Simulation summary

DFT (PBE) run on trigonal ordered Mg₀.₅Cd₀.₅Se₀.₇₅Te₀.₂₅ (P3m1), (0001) in-plane biaxial strain of +1.2% finished: lowest optical phonon at the zone centre (negative if imaginary) = 30.01 cm⁻¹
SevenNet-l3i5 (machine-learned potential) run on WZ indium arsenide, (112̄0) in-plane biaxial strain of -1.2% finished: lowest optical phonon at the zone centre (negative if imaginary) = 47.88 cm⁻¹
BLYP run on wurtzite GaP (P63mc) finished: lowest optical phonon at the zone centre (negative if imaginary) = 82.57 cm⁻¹
DFT (PBE) run on Ta2ReRu (Fm-3m) finished: lowest optical phonon at the zone centre (negative if imaginary) = 150.2 cm⁻¹
GFN1-xTB (tight binding) run on trigonal TiMo₂S₃Se₃ (P3m1) (remark: doubtful: it relaxed to a cell whose proportions differ from the given one's by over 8%) finished: lowest optical phonon at the zone centre (negative if imaginary) = 11.38 cm⁻¹
MACE-MPA-0 (machine-learned potential) run on rhombohedral TiTaCSi (R3m) finished: lowest optical phonon at the zone centre (negative if imaginary) = 135.8 cm⁻¹
SevenNet-0 (machine-learned potential) run on gallium arsenide (GaAs), +3% axial strain in the [110] direction finished: lowest optical phonon at the zone centre (negative if imaginary) = 211.4 cm⁻¹
DFT-LDA run on antiperovskite Li3OF (Pm-3m) finished: lowest optical phonon at the zone centre (negative if imaginary) = -192.7 cm⁻¹
DFT (PBEsol) run on trigonal ordered Ge₀.₇₅Si₀.₂₅ (P3m1), applied [0001]–[112̄0] shear of +2.25% finished: lowest optical phonon at the zone centre (negative if imaginary) = 56.96 cm⁻¹
DFT (PBE) run on LiH (Fm-3m), +3% uniaxial strain along [110] finished: lowest optical phonon at the zone centre (negative if imaginary) = 522.5 cm⁻¹
DFT (PBEsol) run on ScInN2 (C2/m), -1.5% biaxial strain in the (001) plane finished: lowest optical phonon at the zone centre (negative if imaginary) = 133.7 cm⁻¹
DFT (PBEsol) run on cubic RuSi₂ (Fm3̄m), lattice fixed to that of CoSi₂ finished: lowest optical phonon at the zone centre (negative if imaginary) = 389.8 cm⁻¹
r2SCAN meta-GGA run on Al4SbAs3 (Pmm2) finished: lowest optical phonon at the zone centre (negative if imaginary) = 74.49 cm⁻¹
PET-MAD-S 1.6 (machine-learned potential) run on monoclinic ordered Ta₀.₅Nb₀.₅N (C2) finished: lowest optical phonon at the zone centre (negative if imaginary) = 155.1 cm⁻¹
MACE-MPA-0 (machine-learned potential) run on trigonal Pb₂SnSe₃ (P3̄m1), P = 1 GPa finished: lowest optical phonon at the zone centre (negative if imaginary) = 44.14 cm⁻¹
r2SCAN meta-GGA run on Li6O2ClBr (P4/mmm), -1% biaxial strain in the (001) plane finished: lowest optical phonon at the zone centre (negative if imaginary) = 117.2 cm⁻¹
DFT (PBEsol) run on cubic dicobalt phosphide (Co₂P) (Fm3̄m) finished: lowest optical phonon at the zone centre (negative if imaginary) = 310.2 cm⁻¹
DFT (PBE) run on tetragonal SnPbGe₂ (P4̄m2) finished: lowest optical phonon at the zone centre (negative if imaginary) = 35.33 cm⁻¹
PET-MAD-S 1.6 (machine-learned potential) run on tetragonal KAgPbN₂ (P4̄m2) finished: lowest optical phonon at the zone centre (negative if imaginary) = -32.05 cm⁻¹
DFT (PBE) run on CuPt-ordered Ga₀.₅Al₀.₅As finished: lowest optical phonon at the zone centre (negative if imaginary) = 65.58 cm⁻¹
DFT (PBE) run on tetragonal ordered Ga₀.₅Al₀.₅P (P4̄m2) finished: lowest optical phonon at the zone centre (negative if imaginary) = 122.2 cm⁻¹, mean electronic relative permittivity = 9.337
DFT (PBE) run on cubic germanium nitride (Ge₃N₄) (Fd3̄m), lattice fixed to that of Si₃N₄ finished: lowest optical phonon at the zone centre (negative if imaginary) = 162.3 cm⁻¹, mean electronic relative permittivity = 5.750, long-wavelength refractive index (mean over directions) = 2.398, birefringence (extraordinary less ordinary index) = 0.000 [measured: Ge3N4 (phase not stated): refractive index 2.06 (film)]
rigid-ion Morse (force field) run on tetragonal germania (GeO₂) (I4₁/amd) finished: lowest optical phonon at the zone centre (negative if imaginary) = 240.2 cm⁻¹
DFT (PBEsol) run on trigonal MoSnSi (P3₂12), (0001) in-plane biaxial strain of -3% finished: lowest optical phonon at the zone centre (negative if imaginary) = 101.8 cm⁻¹
MACE-MPA-0+D3(BJ) (machine-learned potential) run on trigonal ordered MoSe₁.₅Te₀.₅ (P3m1), uniaxially strained by -1.5% along [112̄0], zero transverse strain finished: lowest optical phonon at the zone centre (negative if imaginary) = 21.12 cm⁻¹
DFT-LDA run on wurtzite GaSb (P63mc), -1.5% uniaxial strain along [11-20] finished: lowest optical phonon at the zone centre (negative if imaginary) = 34.69 cm⁻¹
DFT (PBEsol) run on fluorite-type tin dioxide finished: lowest optical phonon at the zone centre (negative if imaginary) = 311.5 cm⁻¹
MACE-MPA-0 (machine-learned potential) run on tetragonal RhNiAl₂ (P4/mmm), P = 1.5 GPa finished: lowest optical phonon at the zone centre (negative if imaginary) = 133.7 cm⁻¹
revPBE+D3 run on orthorhombic GaSBr (Pmmn) finished: lowest optical phonon at the zone centre (negative if imaginary) = -46.92 cm⁻¹
DFT (PBEsol) run on hexagonal lithium phosphide (Li₃P) (P6/mmm) (remark: doubtful) finished: lowest optical phonon at the zone centre (negative if imaginary) = 66.92 cm⁻¹
PBE+D3(BJ) run on trigonal hafnium ditelluride (HfTe₂) (P3̄m1) finished: lowest optical phonon at the zone centre (negative if imaginary) = 102.9 cm⁻¹
DFT (PBEsol) run on hexagonal Na₂AlBC₂ (P6̄m2), P = 4 GPa finished: lowest optical phonon at the zone centre (negative if imaginary) = 126.7 cm⁻¹